Computed values

compound	symmetry	method	result
Br₆InLiRb₂	Fm3̄m, #225	r2SCAN+rVV10	energy above hull 13 meV/atom; cohesive energy 3.05 eV/atom; density 4.19 g/cm³
ZrVSn	P4/nmm	r2SCAN	calculated band gap with spin-orbit coupling 0.00 eV
Ba₂LaRh₄Sb₃	P4̄m2, #115	r2SCAN	calculated band gap with spin-orbit coupling 0.00 eV
C₆HCl₄NO₂	P1̄, #2	r2SCAN+rVV10	mean Bader charge (C) 0.16 e; mean Bader charge (H) 0.14 e; mean Bader charge (O) -0.45 e; mean Bader charge (N) 0.43 e; mean Bader charge (Cl) -0.16 e
FeCoPt2	Pmm2	r2SCAN	site moments (Fe) 3.32 μB; site moments (Co) 2.18 μB
Cs₄NpSe₈Y₃	R3̄m, #166	r2SCAN+rVV10	mean electron mass 0.52 m_e
GaSbSe₅Sr₂	Cmc2₁, #36	r2SCAN+rVV10	hole mass (along a) 0.39 m_e; hole mass (along c) 0.58 m_e; hole mass (along b) 0.96 m_e
SrPt2InSi	P4/nmm	r2SCAN	shear modulus 28.3 GPa; Young's modulus 78.3 GPa; Poisson ratio 0.38; density 10.1 g/cm³; hydrostatic bulk modulus 109 GPa; universal anisotropy index 0.58
AgCl₆Cs₂Ru	Fm3̄m, #225	r2SCAN+rVV10	density 4.38 g/cm³
CoO₅SrTe	C2/c, #15	r2SCAN+U	mean spins with what they induce (Co) 3 μB
AtO₆RhSr	P312, #149	r2SCAN	nearest neighbours (Rh–O) 1.99 Å; nearest neighbours (At–O) 2.07 Å; nearest neighbours (Sr–O) 2.52 Å
FeNi₁₄W	P4/mmm, #123	r2SCAN	states at the Fermi level per eV per atom of its element (W 5d) 0.66; states at the Fermi level per eV per atom of its element (Fe 3d) 0.38; states at the Fermi level per eV per atom of its element (Ni 3d) 1.10
CoNi₂Rh₉	P4/mmm, #123	r2SCAN	mean Bader basin volume (Co) 10.0 Å³; mean Bader basin volume (Ni) 10.4 Å³; mean Bader basin volume (Rh) 14.2 Å³
Ce₂N₆Sr₃U	C2/m, #12	r2SCAN	nearest neighbours (U–N) 2.31 Å; nearest neighbours (Ce–N) 2.49 Å; nearest neighbours (Sr–N) 2.68 Å
Ag₂S₄SbTe	C2/c, #15	r2SCAN	energy of formation -0.1 eV/atom
Mo₃Se₆Te₂W	P6̄m2, #187	HSE06	calculated least direct gap 0.89 eV; calculated band gap with spin-orbit coupling 0.58 eV; calculated least direct gap with spin-orbit coupling 0.58 eV
IrNiRh₃	P1̄, #2	r2SCAN	resistivity times mean free path along worst axis 7.40 ×10⁻¹⁶ Ω m²; spin polarisation of current -39 %
CaCl₆NaV	P3̄1c, #163	r2SCAN+U+rVV10	energy of formation -2.0 eV/atom
In10RhS10	Pbam	r2SCAN+rVV10	states at the Fermi level per eV per atom of its element (In 5s) 0.024; states at the Fermi level per eV per atom of its element (In 5p) 0.022; states at the Fermi level per eV per atom of its element (Rh 4d) 0.010; states at the Fermi level per eV per atom of its element (S 3p) 0.033
BPt₂	Pnma, #62	r2SCAN	absorption of a small sphere in water (400 to 700 nm) 15 μm²/μm³; absorption of a small sphere in water (700 to 1350 nm) 6.6 μm²/μm³
Cu5Cr2O10	P-1	r2SCAN+U	energy of formation -1.2 eV/atom
K₄Se₈Sn₃	Ccce, #68	r2SCAN+rVV10 shifted to the HSE06 gap	refractive index at long wavelengths 2.35; electronic permittivity 5.54; refractive index at 589 nm 2.59; birefringence at long wavelengths 0.192; birefringence at 589 nm 0.253; onset of direct absorption at 1 per μm 2.53 eV
BaGe₆Rh₃	Cmcm, #63	r2SCAN	nearest neighbours (Rh–Ge) 2.35 Å; nearest neighbours (Ba–Ge) 3.29 Å
F₆GaNb	R3̄, #148	HSE06	calculated band gap 4.3 eV
Na₂PaTe₃	C2/m, #12	r2SCAN+rVV10 shifted to the HSE06 gap	calculated onset above band gap 0.04 eV; onset of direct absorption at 10 per μm 3.63 eV; direct absorption at 589 nm 0.00 per μm; efficiency of an ideal solar cell 0.5 μm thick by direct absorption 9.2 %
Sc₃Y₄	C2/m, #12	r2SCAN	mean Bader basin volume (Y) 28.1 Å³; mean Bader basin volume (Sc) 31.7 Å³
Fe₂HfIn	Pmma, #51	r2SCAN	quadrupole coupling size (In) 130 MHz; highest NQR line (In) 21.2 MHz
Rh₂S₃	R3̄c, #167	r2SCAN	hole mass (in the ab plane) 1.2 m_e; hole mass (along c) 0.82 m_e
CInScY₂	P4/mmm, #123	r2SCAN	volume 22 Å³/atom
Br₄InLiPb	P2₁/m, #11	r2SCAN+rVV10	nearest neighbours (Li–Br) 2.45 Å; nearest neighbours (Pb–Br) 3.04 Å; nearest neighbours (In–Br) 3.14 Å
Ge₄Ni₃PtSr₂	P4̄m2, #115	r2SCAN	nearest neighbours (Ni–Ge) 2.42 Å; nearest neighbours (Pt–Ge) 2.49 Å; nearest neighbours (Sr–Ge) 3.23 Å
C₆H₈Be₂F₆N₄	C2/c, #15	HSE06	calculated least direct gap 5.07 eV; calculated band gap with spin-orbit coupling 4.77 eV